Simulation summary

PBE predicts that SrAl2TiO6 (R32, rhombohedral) has a directionally averaged hole effective mass (harmonic mean) of 1.367 mₑ.

PBEsol+D3 gives MgCdGa4O8 (F-43m, cubic) (remark: doubtful) a directionally averaged hole effective mass (harmonic mean) of 3.362 mₑ.

PBE predicts that CsLaMoO5 (P4/nmm, tetragonal) (under an applied pressure of 6 GPa) (remark: doubtful) has a directionally averaged hole effective mass (harmonic mean) of 2.670 mₑ.

PBE gives HT-clinoenstatite MgSiO3 a directionally averaged hole effective mass (harmonic mean) of 3.528 mₑ.

r2SCAN+SOC gives LiBiTi2O6 (R3, rhombohedral) (biaxially strained by -2% in the (0001) plane) (remark: doubtful) a directionally averaged hole effective mass (harmonic mean) of 2.048 mₑ.

r²SCAN predicts that rutile-type CoF2 (remark: not the ground state; doubtful) has a directionally averaged hole effective mass (harmonic mean) of 7.255 mₑ.

PBE gives monoclinic WO3 (P21/c, monoclinic) (+4.5% equibiaxial strain in (001), other strain components zero) (remark: doubtful) a directionally averaged hole effective mass (harmonic mean) of 1.938 mₑ.

r²SCAN gives Li4NH (I41/a, tetragonal) a directionally averaged hole effective mass (harmonic mean) of 2.566 mₑ.